Calculated properties

## Cr₃WTi₂C₆ [C2/m]
r2SCAN results
shortest Cr nearest-neighbour distance: 2.104 Å
longest Cr bond length in the first coordination shell: 2.113 Å

## Cr₇Ga₃ [C2/m]
PBEsol results
remark: doubtful
shortest Cr nearest-neighbour distance: 2.380 Å
longest Cr bond length in the first coordination shell: 3.162 Å